Calculated properties

formula; space group; system; functional; remark; result
cluster of 6 iron atoms on a silanized, (101)-oriented α-cristobalite SiO2 substrate with 2.4 trimethylsilyloxy and 2.4 OH groups per square nanometre; -; energetically best mounded or standing shape; r²SCAN+rVV10; "may include a change of the surface itself; an atom lies within the surface"; "d_min(Fe-Fe) in the cluster 2.30 angstrom; shortest distance to a surface H atom 2.09 angstrom; overall charge state of the cluster from Bader charge analysis 0.29 e; sum of the Hirshfeld spin moments of the cluster atoms 19.5 Bohr magnetons; binding energy of the cluster to the surface, relative to the free cluster in the same frozen geometry (positive if bound) 1.34 eV"
a vacancy of Pt beside an adatom of H in free-standing monolayer 1T-PtSe2; -; -; HSE06; "the same atoms are lower as another defect; such sites, shapes and spins missed their lab check"; "M_tot (spin only, q = -1) 0.0 Bohr magnetons; nearest-neighbor distance of the H atom (to Se) in the -1 charge state 1.48 angstrom; H height above the top atomic layer in charge state -1 1.11 angstrom; Bader net charge on hydrogen in charge state -1 -0.10 e; M_tot (spin only, q = -2) 1 Bohr magnetons; nearest-neighbor distance of the H atom (to Se) in the -2 charge state 1.48 angstrom"
HfO2; Pca21; La on Hf's site next to interstitial H, in its lowest form at each charge; HSE06; not checked against measurements; "minimum principal component of the elastic dipole tensor, charge state -2, Fermi level at the valence band maximum (positive for expansion) 15.1 eV; second-largest principal value of the elastic dipole tensor Pij at q = -2 with the Fermi level at the valence band edge (positive sign for expansion) 19.2 eV; P1 in the -2 charge state for EF = Ev (elastic dipole principal values ordered P1 ≥ P2 ≥ P3, positive for dilatation of the crystal) 33.3 eV"
sinoite (Si2N2O); -; substitutional P impurity at the Si site (P_Si), spin state with total moment 1 μB for defect charge 0 and 0 μB for defect charge -1; DD-r²SCAN; "one charge is never the lowest (negative U); it has rearranged away from the named sites"; "(0/-1) acceptor level above the valence band 4.85 eV; (0/-1) acceptor level below the conduction band 3.20 eV"
Al substituting for Co at the Σ5 (310)[001] symmetric tilt grain boundary in fluorite CoSi2; -; one solute atom per 0.89 nm²; PBEsol; "not checked against measurements; the fracture surfaces are metastable"; Rice-Wang change in work of separation per solute atom, solute at its most stable site on either fracture surface (negative if embrittling) -0.84 eV
Pd; No. 225; tensile loading in the [100] direction, uniaxial stress state; PBEsol; -; "true tensile stress at 1% strain 0.90 GPa; true tensile stress at 2.5% strain 2.33 GPa; true tensile stress at 5% strain 4.78 GPa"
amorphous phase of In-Ga-Zn-O with 1:4:1 cation stoichiometry; -; "O atom (bonded to 1 In and 2 Ga; 3.55 Å from the defect) at interstitial H (charge +1; as a hydroxyl; nearest metals Ga at 2.4 Å, Ga at 2.4 Å, Ga at 2.8 Å, Zn at 2.9 Å and Ga at 3.0 Å)"; r²SCAN; "not checked against measurements; a learned potential made the glass; without the cell's charged background, about 0.2 eV higher per unit of positive charge; with the core hole its sign may differ"; "initial-state O 1s binding energy relative to the average for oxygen in the defect-free film 0.14 eV; O 1s BE shift (initial state only, same atom, defective minus pristine) -0.08 eV"
interstitial H near the Si(111)/SiO2 interface; -; 0.8 Å into the Si from interface 1, bonded to 2 Si at charge +1, bonded to 1 Si at charge -1; HSE06; "one site in one model; a metastable level; its depth differs with its charge; this method missed its lab check; includes rebonding"; "optical (vertical) transition level ε_opt(-1→0) above the valence band edge of Si 0.40 eV; reorganization energy in the final charge state, q = -1 → 0 0.39 eV; offset ΔQ of the potential energy minima in the configuration coordinate diagram, 0/-1 6.7 amu^½ Å"
cation-deficient wurtzite ZnO with 6.25% of cation sites vacant to compensate Y on 12.5% of cation sites; -; single-domain, fully relaxed Zn39Y6O48 supercell, one special quasi-random structure; r²SCAN; not checked against measurements; "second-order elastic constant C11 160 GPa; second-order elastic constant C12 97 GPa; second-order elastic constant C13 85 GPa; second-order elastic constant C33 181 GPa; second-order elastic constant C44 32 GPa"
Ti2AlN; P63/mmc; B migration by the interstitial mechanism, in the fastest direction, within the (001) plane; PBEsol + harmonic transition-state theory on rescaled r²SCAN geometries and vibrations; not checked against measurements; "log₁₀ D (D in m²/s) at 100 °C -21.2; log₁₀ D (D in m²/s) at 400 °C -14.7; log₁₀ D (D in m²/s) at 800 °C -11.7; Arrhenius activation energy Ea of diffusion at 400 °C 1.08 eV; log10 of the diffusion pre-exponential factor D0 (m²/s) at 400 °C -6.6"
the gas-phase dissociative electron attachment e⁻ + CoCp(PF3) → CoCp⁻ + PF3; -; -; ωB97M-V//ωB97X-D3(BJ); "not checked against measurements; a structure keeps a stray imaginary mode"; minimum energy thermochemically required for the reaction at 0 K 1.02 eV
freestanding (100)-oriented film of TiO2 in the α-PbO2 structure (Pbcn, 6 cation layers thick); -; reference cell for hkl: 4.5 × 5.5 × 4.9 Å, adsorbate loading per face: 1 HF per 27 Å²; LDA on r²SCAN+rVV10 geometries; not checked against measurements; "E_surf (mean of both faces, relative to the crystal and free HF at 0 K) 0.26 J/m^2; reaction energy per HF taken up by the bare film (negative if exothermic) -2.104 eV"
free-standing rutile (P42/mnm) TiO2(110) slab with 6 cation layers; -; 2×1 cell, bare, 1 Ta on Ti sites and 1 N on O sites per 38 Å² cell, dopants in the outermost cation layer; r²SCAN+rVV10; this method missed its lab check; ΔE_seg from the slab center, negative if favorable -0.370 eV per Ta
gaseous Cr(CO)4(PH3)⁺; -; quartet, cation of: tetracarbonyl(phosphine)chromium; B2GP-PLYP-D3(BJ)//ωB97X-D3(BJ); "a ground state's spin is unsure; spin-contaminated"; electronic energy of the S = 1/2 state relative to the S = 3/2 state -0.34 eV
the reaction SiH(CH3)3* → SiH(CH3)2* + CH3* on Ru(0001) precovered with 3.1 Me-amd per nm²; -; 1.59 nm² cell, Me-amd: N,N'-dimethylacetamidinate; r²SCAN+rVV10//rev-vdW-DF2; "the same calculation in rev-vdW-DF2 missed its lab check on clean surfaces' barriers; the barrier may be too high, as the path starts above the reactants' lowest state; the barrier may be too low, as DFT didn't follow the whole path"; "activation energy from the adsorbed reactant 2.40 eV; Ea,app (from the gas-phase reactant) 1.98 eV"
Ti substituting for Mo at the coincidence interface of tetragonal MoSi2(110) with Si-terminated 3C-SiC(111); -; substituting for Mo 1.2 Å from the interface plane, one solute atom per 0.71 nm², matched at 4:9 surface cells, rotated by 0.1°, SiC strained by -2% and -2.3%; r²SCAN; "not checked against measurements; an idealized interface, with no sites tried inside the SiC"; segregation energy relative to a substitutional site in bulk MoSi2 (negative = favorable segregation) -0.33 eV